rev-vdW-DF2 predicts that the band of the bend of SiH bonded to C and two Si (mixed with the C-Si stretch of SiH2 bonded to C and Si; skeletal bend at C bonded to four Si; the 2nd highest in wavenumber of 3 such; one mode per cell) at the reacting site after the step Si2H6(g) → Si2H5* + H* (at the two atoms of one dimer (bare Si and bare C)) on clean 2×1-reconstructed Si(001) surface (slab model with a cell area of 2.4 nm²) (remark: not checked against measurements; the product may have lower forms) has an integrated IR absorption intensity per cell, polarised along the surface normal of 0.2 km/mol.

r2SCAN+rVV10 gives the band of the antisymmetric C-H stretch of CH3 bonded to N (the 2nd highest in wavenumber of 3 such; 4 modes per cell) at the reacting site after the step O-H* + Hf(NEtMe)4 → O-Hf(NEtMe)3* + HNEtMe on hydroxylated α-cristobalite SiO2(101) (single silanols, 4.9 OH/nm²) (slab model with a cell area of 1.6 nm²) (remark: not checked against measurements; the product may have lower forms) an integrated IR absorption intensity per cell, polarised along the surface normal of 6.2 km/mol.